Relaxed structures from a DFT study of As on Ga's site in free-standing monolayer GaSe

They can include metastable forms and reference structures, such as a clean host or a free molecule. Learned potentials proposed many of the starting structures, and made any amorphous part.

A slab (AsGa71Se72, charge +1, net moment 1 μB), relaxed in r2SCAN+rVV10:
144
Lattice="22.5035 0 0 -11.2517 19.4886 0 0 0 21" pbc="T T F"
Se 9.369 11.885 8.043
Se 13.139 11.885 8.043
Se -7.47 15.127 8.012
Se 7.476 15.129 8.018
Se 11.253 15.117 7.978
Se -9.319 18.366 8.031
Se -5.61 18.409 8.048
Se 9.323 18.367 8.03
Se 3.739 2.194 8.083
Se 7.5 2.171 8.084
Se 11.255 2.167 8.082
Se 15.009 2.17 8.088
Se 18.769 2.193 8.092
Se -1.862 5.4 8.127
Se 1.866 5.4 8.125
Se 5.623 5.414 8.087
Se 9.377 5.409 8.077
Se 13.133 5.409 8.079
Se 16.886 5.413 8.091
Se 7.496 8.649 8.067
Se 11.255 8.647 8.062
Se 15.012 8.649 8.069
Se -3.739 8.654 8.082
Se 0.003 8.653 8.099
Se 3.744 8.656 8.08
Se -5.611 11.894 8.058
Se -1.868 11.907 8.076
Se 1.874 11.907 8.076
Se 5.616 11.896 8.06
Se -3.739 15.157 8.061
Se 0.004 15.161 8.071
Se 3.745 15.158 8.063
Se -1.869 18.412 8.077
Se 1.877 18.412 8.08
Se 5.617 18.41 8.056
Se 0.001 2.147 8.192
Ga 9.372 16.166 9.139
Ga 13.138 16.162 9.136
Ga 11.254 19.37 9.051
Ga 3.792 0.023 9.194
Ga 7.512 0.005 9.234
Ga 11.255 0.006 9.244
Ga 14.998 0.005 9.24
Ga 18.72 0.022 9.201
Ga 5.635 3.258 9.25
Ga 9.382 3.251 9.243
Ga 13.126 3.251 9.246
Ga 7.506 6.493 9.24
Ga 11.255 6.489 9.236
Ga 15.003 6.493 9.244
Ga -5.621 9.735 9.233
Ga -1.873 9.747 9.249
Ga 1.878 9.748 9.248
Ga 5.626 9.736 9.232
Ga 9.377 9.724 9.22
Ga 13.131 9.724 9.22
Ga -7.49 12.969 9.201
Ga -3.745 12.99 9.226
Ga 0.003 12.996 9.237
Ga 3.75 12.99 9.228
Ga 7.496 12.97 9.205
Ga 11.254 12.957 9.183
Ga -5.618 16.235 9.201
Ga -1.869 16.243 9.232
Ga 1.875 16.243 9.234
Ga 5.623 16.235 9.207
Ga 1.902 3.261 9.316
Ga 16.872 3.258 9.257
Ga 20.606 3.262 9.319
Ga -3.752 6.503 9.26
Ga 0.002 6.506 9.284
Ga 3.758 6.504 9.256
As 0.001 0.045 11.616
Ga 3.797 0.057 11.618
Ga 18.712 0.056 11.626
Ga 7.507 12.981 11.639
Ga 11.254 12.952 11.618
Ga 15.003 12.981 11.636
Ga 9.393 16.138 11.56
Ga 13.118 16.134 11.557
Ga -5.629 16.24 11.632
Ga 5.633 16.24 11.637
Ga 7.502 0.009 11.668
Ga 11.254 0.007 11.676
Ga 15.006 0.01 11.674
Ga 1.885 3.316 11.749
Ga 5.633 3.262 11.684
Ga 9.382 3.252 11.676
Ga 13.125 3.252 11.679
Ga 16.873 3.263 11.691
Ga -3.765 6.533 11.691
Ga 0.002 6.531 11.715
Ga 3.771 6.533 11.687
Ga 7.509 6.497 11.673
Ga 11.254 6.492 11.669
Ga 14.999 6.497 11.676
Ga 9.379 9.728 11.651
Ga 13.129 9.729 11.652
Ga -5.632 9.754 11.665
Ga -1.878 9.764 11.681
Ga 1.883 9.764 11.68
Ga 5.637 9.754 11.664
Ga -3.752 13.001 11.657
Ga 0.003 13.006 11.669
Ga 3.757 13 11.66
Ga -1.873 16.248 11.663
Ga 1.878 16.247 11.666
Ga -1.882 3.317 11.753
Se -9.418 18.369 12.683
Se 9.427 18.371 12.693
Se 7.501 2.166 12.836
Se 11.253 2.167 12.841
Se 15.005 2.166 12.842
Se 5.633 5.422 12.844
Se 9.38 5.415 12.836
Se 13.127 5.415 12.838
Se 16.875 5.423 12.849
Se -3.761 8.695 12.845
Se 3.766 8.694 12.843
Se 7.507 8.665 12.827
Se 11.254 8.662 12.822
Se 15.001 8.667 12.828
Se -5.635 11.927 12.817
Se -1.879 11.933 12.831
Se 1.883 11.933 12.832
Se 5.64 11.926 12.818
Se 9.382 11.905 12.798
Se 13.127 11.906 12.797
Se 11.255 15.133 12.777
Se -7.517 15.168 12.791
Se -3.765 15.172 12.812
Se 0.002 15.171 12.829
Se 3.769 15.171 12.816
Se 7.524 15.168 12.793
Se -5.659 18.402 12.812
Se -1.883 18.409 12.83
Se 1.886 18.409 12.833
Se 5.663 18.402 12.817
Se 3.754 2.161 12.857
Se 18.754 2.162 12.862
Se -1.895 5.479 12.881
Se 1.901 5.478 12.878
Se 0.003 8.699 12.854
Se 0.003 2.4 13.022

A slab (AsGa71Se72, charge +2), relaxed in HSE06:
144
Lattice="22.6561 0 0 -11.328 19.6207 0 0 0 21" pbc="T T F"
Se 3.811 2.2 8.075
Se 7.568 2.182 8.141
Se 11.329 2.18 8.145
Se 15.089 2.182 8.141
Se 18.846 2.2 8.075
Se -1.895 5.472 8.119
Se 1.896 5.471 8.119
Se 5.674 5.462 8.142
Se 9.444 5.452 8.145
Se 13.213 5.452 8.145
Se 16.983 5.462 8.142
Se -3.778 8.726 8.149
Se 0.001 8.725 8.144
Se 3.779 8.726 8.149
Se 7.553 8.72 8.146
Se 11.329 8.716 8.145
Se 15.104 8.72 8.146
Se -5.66 11.985 8.149
Se -1.887 11.991 8.148
Se 1.888 11.991 8.149
Se 5.661 11.985 8.149
Se 9.435 11.976 8.141
Se 13.222 11.976 8.141
Se -7.537 15.244 8.117
Se 7.538 15.244 8.118
Se 11.329 15.221 8.074
Se -3.771 15.258 8.143
Se 0.001 15.26 8.148
Se 3.772 15.258 8.143
Se -5.641 18.527 8.118
Se -1.881 18.531 8.148
Se 1.882 18.531 8.149
Se 5.642 18.527 8.118
Se 0.001 2.252 8.154
Se -9.377 18.495 8.153
Se 9.378 18.495 8.153
Ga 0.001 -0.001 8.897
Ga 3.86 0.054 9.247
Ga 18.797 0.054 9.247
Ga 1.977 3.315 9.248
Ga 20.68 3.315 9.247
Ga 9.446 16.251 9.246
Ga 13.211 16.251 9.246
Ga 7.574 0.006 9.296
Ga 11.329 0.007 9.308
Ga 15.083 0.006 9.296
Ga 5.7 3.291 9.283
Ga 9.455 3.28 9.304
Ga 13.202 3.28 9.304
Ga 16.957 3.291 9.283
Ga 7.568 6.548 9.304
Ga 11.329 6.54 9.306
Ga 15.089 6.548 9.304
Ga 0 6.555 9.286
Ga 3.793 6.556 9.297
Ga 18.864 6.556 9.297
Ga -1.889 9.816 9.305
Ga 1.89 9.816 9.305
Ga 5.671 9.807 9.308
Ga 9.442 9.793 9.304
Ga 13.215 9.793 9.304
Ga 16.986 9.807 9.308
Ga 11.329 13.04 9.283
Ga -3.772 13.076 9.304
Ga 0.001 13.081 9.307
Ga 3.773 13.076 9.305
Ga 7.547 13.059 9.296
Ga 15.11 13.059 9.296
Ga -5.651 16.344 9.284
Ga -1.882 16.349 9.304
Ga 1.883 16.349 9.304
Ga 5.652 16.344 9.284
As 0.001 0 11.617
Ga 3.87 0.079 11.692
Ga 18.787 0.079 11.692
Ga 2.003 3.311 11.693
Ga 5.704 3.293 11.747
Ga 16.953 3.293 11.747
Ga 20.654 3.311 11.693
Ga 0 6.546 11.741
Ga 11.329 13.035 11.746
Ga 9.462 16.231 11.692
Ga 13.195 16.231 11.692
Ga -5.659 16.348 11.739
Ga 5.66 16.348 11.74
Ga 7.565 0.01 11.757
Ga 11.329 0.008 11.766
Ga 15.092 0.01 11.757
Ga 9.454 3.279 11.762
Ga 13.203 3.279 11.762
Ga 3.792 6.546 11.758
Ga 7.568 6.548 11.762
Ga 11.329 6.54 11.765
Ga 15.09 6.548 11.762
Ga 18.866 6.546 11.758
Ga -1.889 9.812 11.762
Ga 1.89 9.812 11.762
Ga 5.671 9.807 11.767
Ga 9.442 9.794 11.762
Ga 13.215 9.794 11.762
Ga 16.986 9.807 11.767
Ga -3.775 13.079 11.761
Ga 0.001 13.081 11.764
Ga 3.776 13.079 11.762
Ga 7.555 13.065 11.757
Ga 15.102 13.065 11.757
Ga -1.885 16.351 11.761
Ga 1.886 16.351 11.761
Se 0 2.099 12.764
Se -9.51 18.571 12.763
Se 9.511 18.571 12.763
Se 3.793 2.19 12.92
Se 7.556 2.183 12.914
Se 11.329 2.182 12.926
Se 15.101 2.183 12.914
Se 18.864 2.19 12.92
Se -1.874 5.421 12.906
Se 1.875 5.421 12.906
Se 5.669 5.451 12.914
Se 9.442 5.451 12.924
Se 13.215 5.451 12.924
Se 16.988 5.451 12.914
Se -3.773 8.713 12.919
Se 0.001 8.705 12.912
Se 3.774 8.713 12.919
Se 7.554 8.72 12.926
Se 11.329 8.719 12.924
Se 15.103 8.72 12.926
Se -5.669 11.997 12.919
Se -1.889 11.99 12.92
Se 1.891 11.99 12.92
Se 5.67 11.997 12.919
Se 9.442 11.987 12.913
Se 13.215 11.987 12.913
Se 11.329 15.242 12.919
Se -7.57 15.288 12.905
Se -3.789 15.269 12.911
Se 0 15.263 12.92
Se 3.79 15.269 12.911
Se 7.571 15.288 12.905
Se -5.696 18.533 12.905
Se -1.895 18.532 12.919
Se 1.896 18.532 12.919
Se 5.697 18.533 12.905

A slab (AsGa71Se72, charge +1, net moment 1 μB), relaxed in HSE06:
144
Lattice="22.6561 0 0 -11.328 19.6207 0 0 0 21" pbc="T T F"
Se 9.431 11.963 8.037
Se 13.225 11.963 8.036
Se -7.525 15.229 8.011
Se 7.526 15.229 8.013
Se 11.328 15.215 7.972
Se -9.387 18.488 8.03
Se -5.654 18.534 8.049
Se 9.388 18.489 8.037
Se 3.761 2.208 8.084
Se 7.547 2.183 8.081
Se 11.328 2.18 8.078
Se 15.109 2.183 8.082
Se 18.895 2.208 8.086
Se -1.876 5.434 8.119
Se 1.877 5.434 8.119
Se 5.658 5.448 8.082
Se 9.437 5.442 8.072
Se 13.219 5.442 8.072
Se 16.998 5.448 8.083
Se -3.767 8.711 8.074
Se 0 8.711 8.09
Se 3.767 8.711 8.074
Se 7.545 8.705 8.061
Se 11.328 8.702 8.054
Se 15.111 8.705 8.061
Se -5.652 11.974 8.052
Se -1.884 11.987 8.068
Se 1.884 11.987 8.068
Se 5.652 11.974 8.052
Se -3.768 15.26 8.056
Se 0 15.263 8.066
Se 3.769 15.26 8.057
Se -1.887 18.536 8.074
Se 1.887 18.536 8.075
Se 5.654 18.534 8.051
Se 0 2.156 8.19
Ga 11.33 19.5 9.044
Ga 9.435 16.268 9.129
Ga 13.222 16.269 9.126
Ga 3.813 0.023 9.187
Ga 7.559 0.004 9.226
Ga 11.328 0.004 9.233
Ga 15.097 0.004 9.228
Ga 18.842 0.023 9.189
Ga 5.672 3.279 9.241
Ga 9.443 3.271 9.233
Ga 13.213 3.271 9.233
Ga 16.984 3.28 9.242
Ga -3.78 6.545 9.244
Ga 3.78 6.545 9.243
Ga 7.554 6.535 9.228
Ga 11.328 6.53 9.223
Ga 15.102 6.535 9.229
Ga -1.888 9.812 9.233
Ga 1.888 9.812 9.233
Ga 5.662 9.799 9.218
Ga 9.439 9.786 9.206
Ga 13.218 9.787 9.206
Ga 16.995 9.799 9.218
Ga 11.328 13.041 9.171
Ga -3.773 13.076 9.213
Ga 0 13.083 9.223
Ga 3.774 13.076 9.213
Ga 7.544 13.053 9.191
Ga 15.112 13.054 9.19
Ga -5.66 16.343 9.192
Ga 5.66 16.343 9.194
Ga -1.885 16.352 9.221
Ga 1.885 16.352 9.221
Ga 1.911 3.282 9.307
Ga 20.746 3.283 9.308
Ga 0 6.55 9.269
As -0.001 0.033 11.624
Ga 3.819 0.059 11.634
Ga 18.838 0.059 11.637
Ga 11.328 13.035 11.631
Ga 15.101 13.065 11.649
Ga 9.457 16.24 11.574
Ga 13.2 16.238 11.571
Ga -5.671 16.348 11.648
Ga 5.671 16.349 11.65
Ga 7.549 0.007 11.685
Ga 11.328 0.005 11.69
Ga 15.107 0.008 11.687
Ga 5.67 3.284 11.701
Ga 9.443 3.271 11.69
Ga 13.213 3.271 11.691
Ga 16.985 3.284 11.702
Ga 7.558 6.539 11.686
Ga 11.328 6.533 11.68
Ga 15.098 6.54 11.686
Ga -3.793 6.576 11.7
Ga 0 6.577 11.724
Ga 3.793 6.575 11.699
Ga -1.893 9.83 11.69
Ga 1.893 9.83 11.69
Ga 5.672 9.818 11.675
Ga 9.441 9.791 11.663
Ga 13.216 9.791 11.662
Ga 16.984 9.818 11.675
Ga -3.781 13.088 11.669
Ga 0 13.093 11.679
Ga 3.781 13.088 11.67
Ga 7.555 13.065 11.65
Ga -1.889 16.356 11.677
Ga 1.89 16.356 11.677
Ga -1.895 3.34 11.766
Ga 1.894 3.339 11.765
Se -9.501 18.495 12.683
Se 9.502 18.496 12.689
Se 7.55 2.179 12.846
Se 11.328 2.18 12.847
Se 15.106 2.179 12.847
Se 9.442 5.45 12.842
Se 13.214 5.45 12.842
Se 7.555 8.723 12.831
Se 11.328 8.717 12.826
Se 15.101 8.723 12.831
Se -3.788 8.752 12.847
Se 3.789 8.751 12.847
Se -5.675 12.004 12.822
Se -1.894 12.013 12.835
Se 1.894 12.013 12.835
Se 5.675 12.004 12.822
Se 9.443 11.982 12.803
Se 13.213 11.982 12.803
Se 11.329 15.229 12.787
Se -7.572 15.267 12.797
Se -3.794 15.273 12.819
Se 0 15.272 12.834
Se 3.794 15.273 12.82
Se 7.573 15.267 12.799
Se -5.703 18.525 12.82
Se -1.898 18.532 12.838
Se 1.898 18.532 12.839
Se 5.703 18.526 12.823
Se 3.776 2.177 12.866
Se 18.88 2.178 12.867
Se -1.909 5.517 12.885
Se 1.909 5.516 12.884
Se 5.668 5.459 12.851
Se 16.988 5.459 12.852
Se 0 8.759 12.857
Se -0.001 2.408 13.028

A slab (AsGa71Se72, charge +1, net moment 1 μB), relaxed in HSE06:
144
Lattice="22.6561 0 0 -11.328 19.6207 0 0 0 21" pbc="T T F"
Se 9.431 11.964 8.037
Se 13.225 11.964 8.037
Se -7.526 15.23 8.012
Se 7.526 15.23 8.011
Se 11.328 15.216 7.972
Se -9.388 18.489 8.033
Se -5.653 18.534 8.049
Se 5.654 18.534 8.048
Se 9.388 18.489 8.033
Se 3.762 2.209 8.084
Se 7.548 2.184 8.082
Se 11.328 2.18 8.078
Se 15.109 2.184 8.081
Se 18.895 2.209 8.083
Se -1.876 5.434 8.12
Se 1.877 5.434 8.12
Se 5.658 5.449 8.083
Se 9.438 5.443 8.073
Se 13.219 5.443 8.073
Se 16.998 5.449 8.083
Se -3.767 8.712 8.075
Se 0 8.712 8.091
Se 3.767 8.712 8.075
Se 7.545 8.706 8.061
Se 11.328 8.703 8.055
Se 15.111 8.706 8.061
Se -5.652 11.975 8.053
Se -1.884 11.987 8.069
Se 1.884 11.987 8.069
Se 5.652 11.975 8.052
Se -3.768 15.26 8.057
Se 0 15.264 8.066
Se 3.768 15.26 8.056
Se -1.887 18.537 8.075
Se 1.887 18.536 8.074
Se 0.001 2.156 8.189
Ga 11.328 19.501 9.043
Ga 9.435 16.269 9.128
Ga 13.221 16.269 9.128
Ga 3.814 0.024 9.187
Ga 7.559 0.004 9.227
Ga 11.328 0.005 9.233
Ga 15.097 0.004 9.226
Ga 18.843 0.024 9.187
Ga 5.673 3.28 9.242
Ga 9.444 3.272 9.234
Ga 13.213 3.272 9.233
Ga 16.985 3.28 9.241
Ga -3.78 6.545 9.244
Ga 3.78 6.545 9.245
Ga 7.555 6.536 9.229
Ga 11.328 6.531 9.223
Ga 15.102 6.536 9.229
Ga -1.888 9.813 9.234
Ga 1.888 9.813 9.234
Ga 5.662 9.8 9.218
Ga 9.439 9.788 9.207
Ga 13.218 9.787 9.207
Ga 16.995 9.8 9.218
Ga 11.328 13.042 9.171
Ga -3.773 13.077 9.214
Ga 0 13.083 9.223
Ga 3.773 13.077 9.213
Ga 7.544 13.055 9.19
Ga 15.112 13.055 9.191
Ga -5.659 16.343 9.193
Ga 5.66 16.343 9.192
Ga -1.885 16.352 9.221
Ga 1.885 16.352 9.221
Ga 1.911 3.282 9.307
Ga 20.746 3.282 9.307
Ga 0 6.55 9.269
As -0.001 0.03 11.621
Ga 3.82 0.06 11.635
Ga 18.837 0.059 11.635
Ga 11.328 13.037 11.631
Ga 7.555 13.066 11.649
Ga 9.455 16.24 11.572
Ga 13.2 16.241 11.573
Ga -5.671 16.35 11.649
Ga 5.67 16.349 11.647
Ga 7.549 0.008 11.686
Ga 11.328 0.006 11.69
Ga 15.107 0.008 11.685
Ga 5.671 3.285 11.702
Ga 9.444 3.272 11.691
Ga 13.213 3.272 11.69
Ga 16.986 3.284 11.701
Ga 7.558 6.54 11.687
Ga 11.328 6.534 11.681
Ga 15.099 6.54 11.686
Ga -3.793 6.575 11.7
Ga 0 6.576 11.725
Ga 3.793 6.575 11.7
Ga -1.893 9.83 11.691
Ga 1.893 9.83 11.691
Ga 5.672 9.818 11.675
Ga 9.441 9.792 11.663
Ga 13.216 9.792 11.663
Ga 16.984 9.818 11.675
Ga -3.781 13.088 11.67
Ga 0 13.093 11.68
Ga 3.78 13.088 11.669
Ga 15.101 13.066 11.65
Ga -1.889 16.357 11.677
Ga 1.889 16.357 11.677
Ga -1.893 3.339 11.765
Ga 1.895 3.339 11.765
Se -9.501 18.499 12.685
Se 9.499 18.497 12.685
Se 7.551 2.18 12.847
Se 11.329 2.18 12.847
Se 15.107 2.18 12.846
Se 9.442 5.45 12.843
Se 13.215 5.45 12.843
Se 7.555 8.724 12.832
Se 11.328 8.718 12.827
Se 15.101 8.723 12.832
Se -3.788 8.751 12.847
Se 3.788 8.751 12.847
Se -5.675 12.005 12.822
Se -1.894 12.013 12.835
Se 1.894 12.013 12.835
Se 5.675 12.004 12.822
Se 9.443 11.984 12.803
Se 13.213 11.983 12.804
Se 11.328 15.231 12.787
Se -7.573 15.269 12.798
Se -3.793 15.273 12.82
Se 0 15.272 12.834
Se 3.794 15.273 12.819
Se 7.572 15.267 12.797
Se -5.702 18.527 12.822
Se -1.898 18.533 12.839
Se 1.898 18.533 12.838
Se 5.702 18.526 12.82
Se 3.777 2.178 12.867
Se 18.88 2.178 12.866
Se -1.909 5.516 12.884
Se 1.909 5.516 12.885
Se 5.669 5.459 12.852
Se 16.988 5.459 12.852
Se 0 8.758 12.858
Se 0.001 2.407 13.028

A slab (AsGa71Se72), relaxed in HSE06:
144
Lattice="22.6561 0 0 -11.328 19.6207 0 0 0 21" pbc="T T F"
Se 0.013 2.225 8.093
Se 3.795 2.191 8.121
Se 7.563 2.182 8.109
Se 11.331 2.181 8.095
Se 15.098 2.174 8.094
Se 18.851 2.151 8.07
Se 16.993 5.448 8.097
Se -1.887 5.465 8.078
Se 1.9 5.466 8.074
Se 5.671 5.459 8.109
Se 9.446 5.453 8.099
Se 13.219 5.451 8.096
Se -3.78 8.719 8.099
Se -0.003 8.718 8.103
Se 3.777 8.722 8.102
Se 7.554 8.723 8.095
Se 11.331 8.723 8.096
Se 15.105 8.721 8.097
Se -5.667 11.987 8.099
Se -1.893 11.988 8.093
Se 1.88 11.987 8.098
Se 5.653 11.986 8.091
Se 9.432 11.988 8.094
Se 13.214 11.992 8.097
Se -7.538 15.254 8.078
Se -3.78 15.26 8.103
Se -0.007 15.256 8.098
Se 3.767 15.255 8.106
Se 7.532 15.25 8.104
Se 11.288 15.25 8.069
Se -9.395 18.52 8.094
Se -5.644 18.533 8.074
Se -1.886 18.531 8.102
Se 1.878 18.524 8.091
Se 5.645 18.518 8.104
Se 9.347 18.477 8.111
Ga 11.246 19.574 9.021
Ga 11.333 0.001 9.25
Ga 13.219 3.271 9.249
Ga 16.985 3.264 9.245
Ga 20.719 3.275 9.191
Ga -3.776 6.539 9.248
Ga 0.013 6.534 9.246
Ga 5.667 9.814 9.25
Ga 9.442 9.812 9.249
Ga -7.553 13.081 9.248
Ga 11.319 13.078 9.246
Ga 13.196 16.306 9.191
Ga -5.663 16.366 9.246
Ga 3.828 0.02 9.277
Ga 18.81 0.007 9.323
Ga 1.932 3.305 9.277
Ga 5.69 3.285 9.266
Ga 9.454 3.275 9.254
Ga 3.776 6.547 9.256
Ga 7.563 6.55 9.254
Ga 11.335 6.544 9.25
Ga 15.105 6.541 9.25
Ga -1.893 9.811 9.25
Ga 1.887 9.81 9.253
Ga 13.217 9.811 9.25
Ga 16.989 9.809 9.255
Ga -3.778 13.076 9.25
Ga -0.006 13.077 9.251
Ga 3.769 13.075 9.254
Ga 7.537 13.07 9.254
Ga -1.889 16.349 9.253
Ga 1.88 16.347 9.254
Ga 5.65 16.343 9.275
Ga 9.412 16.286 9.323
Ga -3.77 19.618 9.256
Ga 3.76 19.613 9.254
As 1.042 0.602 11.085
Ga 20.7 3.251 11.633
Ga 13.165 16.301 11.633
Ga 3.924 0.006 11.735
Ga 7.582 -0.001 11.718
Ga 11.342 0.001 11.705
Ga 5.702 3.292 11.722
Ga 9.462 3.278 11.71
Ga 13.226 3.27 11.705
Ga 16.999 3.25 11.704
Ga 1.967 3.395 11.734
Ga 0.012 6.539 11.707
Ga 11.339 6.547 11.707
Ga 15.11 6.54 11.706
Ga 18.885 6.526 11.707
Ga 3.79 6.567 11.718
Ga 7.569 6.556 11.71
Ga -1.895 9.811 11.705
Ga 1.885 9.811 11.708
Ga 5.671 9.822 11.705
Ga 9.445 9.82 11.705
Ga 13.219 9.816 11.706
Ga 16.989 9.809 11.711
Ga -3.779 13.074 11.705
Ga -0.008 13.076 11.708
Ga 3.768 13.075 11.711
Ga 7.536 13.088 11.709
Ga 11.314 13.097 11.704
Ga 15.094 13.092 11.707
Ga -1.889 16.348 11.708
Ga 1.88 16.347 11.711
Ga 5.657 16.347 11.735
Ga -5.659 16.362 11.707
Ga 3.774 19.603 11.709
Ga 9.399 16.435 11.778
Ga 7.605 19.543 11.778
Se 0.029 2.109 12.67
Se -9.488 18.591 12.67
Se -1.866 5.405 12.839
Se -7.58 15.302 12.839
Se 3.813 2.202 12.873
Se 7.579 2.184 12.867
Se 11.341 2.181 12.862
Se 15.107 2.174 12.854
Se 18.883 2.168 12.858
Se 16.998 5.44 12.853
Se 1.907 5.532 12.93
Se 5.681 5.471 12.868
Se 9.453 5.458 12.862
Se 13.224 5.451 12.859
Se -3.775 8.709 12.859
Se -0.01 8.718 12.854
Se 3.785 8.74 12.863
Se 7.559 8.731 12.861
Se 11.333 8.727 12.859
Se 15.104 8.72 12.862
Se -5.673 11.998 12.859
Se -1.896 11.986 12.863
Se 1.876 11.986 12.862
Se 5.655 11.986 12.864
Se 9.436 11.996 12.854
Se 13.21 12 12.853
Se 3.755 15.249 12.865
Se 7.527 15.233 12.877
Se -3.783 15.253 12.854
Se -0.01 15.253 12.862
Se 11.319 15.269 12.858
Se -5.584 18.506 12.931
Se -1.867 18.529 12.863
Se 1.88 18.526 12.864
Se 5.627 18.523 12.877
Se 9.45 18.536 12.862

A slab (AsGa71Se72), relaxed in HSE06:
144
Lattice="22.6561 0 0 -11.328 19.6207 0 0 0 21" pbc="T T F"
Se 3.823 2.207 7.736
Se 0.016 2.271 7.748
Se 7.594 2.188 7.813
Se -1.9 5.451 7.849
Se 1.909 5.51 7.781
Se 5.693 5.482 7.812
Se 9.467 5.465 7.849
Se -0.004 8.734 7.848
Se 3.791 8.755 7.841
Se -3.766 15.251 7.849
Se -9.352 18.498 7.75
Se -5.602 18.519 7.783
Se -1.851 18.526 7.841
Se 11.361 2.181 7.864
Se 15.127 2.169 7.909
Se 13.233 5.45 7.884
Se 16.999 5.426 7.903
Se -3.784 8.714 7.88
Se 7.57 8.749 7.864
Se 11.337 8.735 7.884
Se 15.104 8.72 7.891
Se -5.673 11.987 7.881
Se -1.889 11.99 7.866
Se 1.897 12.006 7.877
Se 5.676 12.024 7.89
Se 9.443 12.016 7.909
Se 13.198 12.009 7.904
Se -7.557 15.25 7.85
Se 0.018 15.261 7.878
Se 3.806 15.278 7.931
Se 1.923 18.524 7.89
Se 18.873 2.097 7.984
Se 7.596 15.321 8.045
Se 11.253 15.297 7.985
Se 5.738 18.538 8.045
Se 9.516 18.575 8.068
Ga 3.844 0.022 8.878
Ga 0.218 0.125 8.873
Ga 1.941 3.317 8.876
Ga 5.699 3.29 8.936
Ga 7.587 0.006 8.967
Ga 11.354 -0.002 9.017
Ga -1.891 3.273 8.992
Ga 9.468 3.28 8.993
Ga 13.237 3.269 9.041
Ga 0.006 6.545 8.974
Ga 11.344 6.55 9.025
Ga 15.113 6.537 9.045
Ga 18.88 6.535 9.035
Ga 3.799 6.567 8.966
Ga 7.575 6.559 8.993
Ga -1.89 9.811 9.017
Ga 1.892 9.817 9.005
Ga 5.676 9.833 9.016
Ga 9.449 9.829 9.041
Ga 13.218 9.82 9.045
Ga 16.99 9.809 9.039
Ga -3.777 13.078 9.018
Ga -0.001 13.08 9.026
Ga 15.1 13.083 9.036
Ga -9.439 16.346 8.994
Ga -5.657 16.353 8.976
Ga -1.88 16.351 9.006
Ga 15.112 0.001 9.09
Ga 16.997 3.255 9.087
Ga 3.782 13.089 9.056
Ga 7.557 13.087 9.09
Ga 11.318 13.092 9.088
Ga 1.898 16.351 9.057
Ga 5.663 16.35 9.167
Ga 9.45 16.417 9.294
Ga 7.614 19.596 9.294
Ga 3.834 0.052 11.324
Ga 1.962 3.295 11.323
As 11.266 19.585 11.34
Ga 7.554 0.009 11.424
Ga 20.725 3.249 11.443
Ga 5.696 3.288 11.394
Ga 9.455 3.279 11.449
Ga 0.006 6.527 11.43
Ga 3.785 6.537 11.423
Ga 7.567 6.549 11.449
Ga 13.176 16.324 11.445
Ga -5.673 16.362 11.432
Ga 16.996 3.245 11.543
Ga 13.225 3.27 11.498
Ga 11.338 6.546 11.481
Ga 15.111 6.538 11.502
Ga 18.883 6.522 11.494
Ga -1.894 9.802 11.473
Ga 1.88 9.795 11.461
Ga 5.652 9.794 11.472
Ga 9.445 9.818 11.498
Ga 13.218 9.818 11.502
Ga 16.989 9.809 11.496
Ga 7.511 13.038 11.538
Ga -3.786 13.08 11.474
Ga -0.018 13.07 11.481
Ga 3.755 13.062 11.514
Ga 11.308 13.096 11.544
Ga 15.089 13.092 11.495
Ga 1.861 16.341 11.515
Ga -1.905 16.351 11.462
Ga -0.02 19.618 11.473
Ga 3.719 19.606 11.538
Ga 5.621 16.326 11.62
Ga 9.336 16.448 11.782
Ga 7.584 19.482 11.782
Se 0.087 2.118 12.441
Se -9.451 18.637 12.442
Se 3.798 2.193 12.525
Se 7.55 2.188 12.575
Se 11.317 2.181 12.624
Se -1.851 5.415 12.612
Se 1.898 5.419 12.56
Se 5.67 5.445 12.575
Se 9.44 5.45 12.614
Se 13.215 5.454 12.646
Se -3.77 8.709 12.638
Se -0.004 8.691 12.607
Se 3.762 8.687 12.608
Se 7.547 8.71 12.623
Se 11.331 8.718 12.646
Se -5.671 12.001 12.638
Se -1.906 11.98 12.63
Se 1.856 11.959 12.636
Se -0.043 15.248 12.637
Se -7.564 15.31 12.614
Se -3.803 15.272 12.608
Se -1.923 18.535 12.609
Se -5.686 18.555 12.561
Se 15.086 2.181 12.682
Se 18.905 2.191 12.701
Se 16.999 5.45 12.663
Se 15.106 8.722 12.652
Se 5.62 11.932 12.668
Se 9.431 11.974 12.682
Se 13.22 11.996 12.663
Se 7.467 15.144 12.748
Se 3.704 15.219 12.704
Se 11.35 15.277 12.701
Se 1.815 18.522 12.669
Se 5.52 18.516 12.748
Se 9.027 18.292 13.264
